DFT results

scalar-relativistic ωB97M-V predicts that an isolated pair of neutral Ga and Ir atoms (lowest electronic state found, head-on collision, by centre-of-mass energy) (remark: not checked against measurements) has a r_min(E = 300 eV) of 0.891 angstrom, a r_min(E = 1000 eV) of 0.665 angstrom and a r_min(E = 3000 eV) of 0.4919 angstrom.
transition-state theory with Eckart tunneling on ωB97M-V//ωB97X-D3(BJ) predicts that the homogeneous gas reaction MoO2Br2 + BH3 → MoH(O)(BH2O)Br2 (addition route) (remark: not checked against measurements; in ωB97M-V at 300 °C it's limited by collisions, so only an upper bound; overstated, as the saddle lies below the reactants; may be far slower at low pressure) has a decadic logarithm of the fraction of reactive collisions in the infinite-pressure limit at 100 °C of 0.0, a decadic logarithm of the fraction of reactive collisions in the infinite-pressure limit at 200 °C of 0.0, a decadic logarithm of the fraction of reactive collisions in the infinite-pressure limit at 300 °C of 0.0 and a decadic logarithm of the fraction of reactive collisions in the infinite-pressure limit at 400 °C of -0.2.
r²SCAN predicts that F on O's site in a stack of monoclinic ZrO2(010) between TiN(001) electrodes (N = 9.2×10¹³ cm⁻², 2.0 Å from the electrode's outermost plane at interface 1, site with 1 Ti and 2 Zr bonds) (remark: one site in one model; the oxide holds a little charge at the Fermi level; only its sign was checked against measurements) has a ΔΦB,n (> 0 when the effective work function increases) of -0.09 eV.
HSE06 on r²SCAN+rVV10 geometries gives polar orthorhombic (Pca21) Hf0.5Zr0.5O2 with La on 3.12% of the cation sites, Sc on 3.12% of the cation sites and compensating vacancies on 1.56% of the O sites (stress-free, one quasi-random Hf15Zr15LaScO63 cell, uniform polarization reversal with oxygen crossing the cation planes, through Pbcm) a theoretical band gap (at the transition state) of 4.9 eV.
GGA-PBEsol gives Ti_2 supported on CH3-passivated Si(111), every top-layer Si atom capped by a single CH3 (not reacted with the substrate) (remark: the same calculation in r2SCAN+rVV10 missed its lab check; may include a change of the surface itself; an atom lies within the surface; rests on an intact structure that is metastable against reacting with the surface; the flat form isn't level) an energy of the heaped or upright form less the flat-lying form of 1.81 eV.
DFT-LDA predicts that Hf0.5Zr0.5O2 (polar orthorhombic Pca2₁) doped with Sc on 6.25% of the cation sublattice and charge-balanced by vacancies on 1.56% of O sites (Hf15Zr15Sc2O63 SQS supercell, one configuration, matched to the polar phase's (111) plane at 0% biaxial strain, own lowest-energy orientation) (remark: not checked against measurements) has an energy relative to the polar orthorhombic Pca2_1 film of -0.2 meV per formula unit.
r²SCAN predicts that S at a Ru site of the [-111] Σ7 (321) symmetric tilt grain boundary in RuAl with the CsCl structure (one Ru atom replaced by solute per 1.00 nm² of GB, 1.3 Å from the boundary plane) (remark: not checked against measurements; the solute relaxes over 1 Å off that site) has an impurity segregation energy with respect to a substitutional lattice site in bulk RuAl (negative if bound) of -1.04 eV.
transition-state theory on rev-vdW-DF2//r²SCAN+rVV10 predicts that the reaction In (second layer) + Ge (top layer) → In (top layer) + Ge (second layer) (direct exchange between the top two layers; the two bonded atoms swap places directly, with no adatom or vacancy to help) on clean Ge(001)-(2×1) (2.56 nm² supercell) (remark: not checked against measurements) has a log₁₀ of the first-order rate constant for crossing the barrier from an intermediate, in s⁻¹, at 300 °C of 9.1, a log₁₀ of the first-order rate constant for crossing the barrier from an intermediate, in s⁻¹, at 400 °C of 9.7 and a log₁₀ of the first-order rate constant for crossing the barrier from an intermediate, in s⁻¹, at 500 °C of 10.2.
r²SCAN on HSE06 geometries predicts that Se on O's site in alpha-quartz SiO2 (space group P3221) (charge +1, spin 1/2, about C1 symmetry, nucleus: O with 2 Si at 1.60 to 1.63 Å, 2.96 Å from the atom with the most spin) (remark: in a test radical the isotropic part was over 25% off the all-electron value) has an isotropic part of the ¹⁷O hyperfine tensor of -6.99 MHz and an anisotropic ¹⁷O hyperfine coupling constant b (A∥ = a + 2b) of -5.06 MHz.
HSE06 on r²SCAN geometries gives a Zn atom (neighbours O at 1.89, 2.03 and 2.08 Å; H at 1.63 Å; nearest metal Ga at 2.99 Å; 1.63 Å from the defect) at an O vacancy holding two H (charge 0; as two H on metals; the missing O was bonded to 1 In, 1 Ga and 2 Zn; nearest metals Zn at 1.9 Å, Ga at 1.9 Å, Zn at 2.2 Å, In at 2.8 Å and Ga at 3.4 Å) in a-In–Ga–Zn–O with cation ratio In:Ga:Zn = 3:1:2 (remark: such values missed their lab check; a learned potential made the glass) a zinc-67 quadrupolar coupling C_Q of 26.9 MHz and a quadrupole asymmetry parameter η of 0.52.
HSE06 + transition-state theory with a kT/h prefactor predicts that a regular O atom near the interface of amorphous HfO2 on amorphous InGaZn4O7 (4.0 Å into the amorphous InGaZn4O7 from interface 2, total charge +1, reaction: O-H → H on another O, sought towards the channel's middle) (remark: one path at one site in one model; not checked against measurements) has a base-10 logarithm of the zero-point-corrected forward rate in s⁻¹ at 125 °C of 10.2 and a base-10 logarithm of the zero-point-corrected forward rate in s⁻¹ at 400 °C of 11.5.
HSE06 on r²SCAN geometries predicts that a Ga atom (bonded to 4 O; 3.42 Å from the defect) at an O vacancy holding two H (charge +2; as one H on metal and a hydroxyl; the missing O was bonded to 2 In, 1 Ga and 1 Zn; nearest metals Zn at 2.0 Å, Ga at 2.1 Å, In at 2.5 Å, In at 2.9 Å and Ga at 3.2 Å) in a-In–Ga–Zn–O with cation ratio In:Ga:Zn = 1:2:1 (remark: such values missed their lab check; a learned potential made the glass) has a nuclear quadrupole coupling constant C_Q of ⁷¹Ga of 8.9 MHz.
rev-vdW-DF2 gives the surface reaction Rh(acac)3(ads) → Rh(acac)2(ads) + acac(ads) on Rh(111) at an initial H coverage of 7.6 nm⁻² (1.57 nm² cell, acac: acetylacetonate) (remark: this method missed its lab check on clean surfaces' barriers; no saddle, and the path may rise further) a barrier along the proposed path, relative to the adsorbed reactant of 1.26 eV.
HSE06 on r²SCAN geometries predicts that an H atom (neighbours Ga at 1.65 Å (which has 3 O), Zn at 1.88 Å (3 O), Zn at 2.14 Å (3 O); nearest O at 2.78 and 2.82 Å) at an O vacancy holding one H (charge +1; as H on metal; the missing O was bonded to 1 Ga and 3 Zn; nearest metals Ga at 1.7 Å, Zn at 2.0 Å, Zn at 2.3 Å, Zn at 2.6 Å and Ga at 3.8 Å) in low-density amorphous InGaZnO4 (4.75 g/cm³) (remark: such values missed their lab check, which had only other elements; a learned potential made the glass) has a ²H QCC (C_Q) of 0.059 MHz and a quadrupole asymmetry parameter η of 0.53.
transition-state theory with Eckart tunneling on PW6B95-D3(BJ)//ωB97X-D3(BJ) gives the gas-phase ligand-exchange reaction Rh(CH2CHCH2)3 + AlCl3 → Rh(CH2CHCH2)2Cl + Al(CH2CHCH2)Cl2 (remark: not checked against measurements; in ωB97M-V at 300 °C it's limited by the products' separation, so only an upper bound; overstated, as the saddle lies below the reactants) a log10 rate constant (cm3 molecule-1 s-1, 100 °C, high-P limit) of -19.5, a log10 rate constant (cm3 molecule-1 s-1, 200 °C, high-P limit) of -17.0, a log10 rate constant (cm3 molecule-1 s-1, 300 °C, high-P limit) of -15.3 and a log10 rate constant (cm3 molecule-1 s-1, 400 °C, high-P limit) of -14.1.
optB88-vdW//r²SCAN+rVV10 gives H2 adsorbed on amorphous Ta2O5 with 4.7 OH per nm², carrying the product of MoCl5 → MoCl4* + Cl* (with one of the surface's O pulled off it and onto the Mo in the product's settled form) (1.27 nm² cell) (remark: not checked against measurements; one patch of a glass that a learned potential made; the precursor's own reaction is doubtful; the reference surface relaxed to a lower form; the slab has a lower form) a molecular ΔE_ads (negative for binding) of -0.13 eV.
HSE06-D3(BJ)//r²SCAN+rVV10 gives the reaction Sn* + F* + HCOOH(g) → Sn(HCOO)* + HF(g) at a top Sn atom (originally bonded to 6 F) on SnF4(001) slab (1.65 nm² supercell) (remark: not checked against measurements) a reaction energy of the ligand's uptake of 0.12 eV.
PBE0-D3(BJ)/SMD//B3LYP-D4 predicts that the cleavage of the Si–N bond in the silicon nitride model cluster Si(NH2)2F-NHSiH3 by aqueous OH⁻ in the presence of N(CH3)4⁺ (microsolvated by 3 additional H2O, c(preassociated etchant) = 1 mol/L, associative path) (remark: this method missed its lab check; in ωB97M-V/SMD it lies below a neighboring minimum, so is no barrier from that side) has a ΔG‡ for Si-N bond cleavage via TS3 measured from the separated reactants at 25 °C of 25.0 kJ mol⁻¹.
GGA-PBEsol gives ZrO2:Ce (Pca2₁, Ce on 12.5% of cation sites) (stress-free boundary conditions, one quasirandom Zr28Ce4O64 simulation cell, whole-cell polarization switching that swaps polar and spacer layers) (remark: not checked against measurements) an energy barrier for polarization reversal of 22.2 meV per formula unit, a ΔE between final and initial polarization states, E_final − E_initial, with dopants kept on their original sites of 4.7 meV per formula unit and a spontaneous polarization Ps (half the switched charge along c) of 47.8 μC/cm².
r²SCAN+rVV10 gives a substrate-free HfO2 film with a thickness of 8 cation layers, cut parallel to the (101) plane of the polar Pca21 crystal (polar axis [001], clean surfaces, cell relaxed in plane, unrelaxed areas, surfaces named by the polarization before relaxation) (remark: not checked against measurements; the film left that phase as it relaxed, and what it became depends on the search) a mean cation Bader charge QB in cation layer 7 from the positively polarised surface of 2.64 e and a mean cation Bader charge QB in cation layer 8 from the positively polarised surface of 2.58 e.
r²SCAN gives interstitial hydrogen in amorphous Ga2O3 (charge -1, hydroxyl O bonded to Ga at 1.86 and 1.91 Å, next O at 1.68 Å from H) (remark: a learned potential made the glass; this method's wavenumbers just missed their lab check) an O-H stretching frequency in the harmonic approximation of 3153 cm^-1, an O-H bond length of 0.991 angstrom and a net Bader charge of H of 0.65 e.
r²SCAN predicts that an extra Al atom in amorphous Ta2O5 (charge +3, mean over cells) (remark: a learned potential made the glass) has an Al Bader charge, initial configuration of migration of 2.60 e, a M_tot (initial state of migration) of 0 μB, a dNN(Al) in the initial state of migration of 1.76 angstrom and a distortion energy of the amorphous matrix in the initial state of migration of 5.23 eV.
r²SCAN+rVV10 predicts that Hf0.5Zr0.5O2:Si (Pca2₁, Si on 3.12% of cation sites) (fully relaxed, one Zr16Hf15SiO64 special quasirandom structure (SQS), single-domain, x_1 along the long axis and x_3 along P, with P referenced to fluorite) (remark: not checked against measurements) has a 33 component of the piezoelectric strain tensor d of -1.8 pm/V, a 31 component of the piezoelectric strain tensor d of -2.4 pm/V, a 32 component of the piezoelectric strain tensor d of -2.5 pm/V, a 15 component of the piezoelectric strain tensor d of -1.9 pm/V, a 24 component of the piezoelectric strain tensor d of 8.1 pm/V and a d33,f with in-plane substrate clamping, along c of -3.48 pm/V.
transition-state theory on r²SCAN+rVV10 predicts that tricarbonyl(trimethylenemethane)ruthenium adsorbed on a full inhibitor layer of acetic acid (bound by AcOH → C2H3O2* + ½ H2; 5.6 per nm²), less one molecule per cell, on clean (100)-oriented TiN surface (cell footprint 1.78 nm², gas pressure set to 10 Pa) (remark: not checked against measurements; with estimated vibrations) has a log10(θ) at adsorption-desorption equilibrium for the intact molecule, 250 °C, reactions ignored of -3.2.